{"formula": "HgTeSe2", "case": "two-dimensional crystal", "xc": "HSE12", "EA [eV]": 3.61}
{"formula": "Pt2CuAl", "sg": "Pmmm", "case": "neutral Cu vacancy (V(Cu)), 32-atom cell, from the pure elements", "xc": "HSE06", "remark": "doubtful: it includes the strain energy of another functional's geometry", "formation energy E_f [eV]": 1.15}
{"formula": "(11-20)-oriented RbGaSbH surface", "sg": "P3m1", "case": "4.4 Å film", "xc": "r2SCAN", "calculated bandgap [eV]": 1.43}
{"formula": "Mg2AuZn3", "sg": "R-3m", "xc": "LDA", "density of states within about 0.4 eV of the Fermi energy [states/eV per atom]": 0.237}